Calculated properties

With HSE06@PBE, we obtain for ordered Na2Si0.5Ge0.5O3 (Cm, No. 8) (1/1 superlattice) a calculated energy gap of 5.37 eV.
Calculations on NbMoN2 (P-3m1) with PW91 yield a calculated energy gap of 0.00 eV.
With RPBE, we obtain for a sheet of Pt2STe (two layers, parallel, S over Pt) a calculated energy gap of 0.00 eV.
With TPSS, we obtain for scandium aluminum nitride (Sc2AlN3) (Immm, No. 71) a calculated energy gap of 0.54 eV.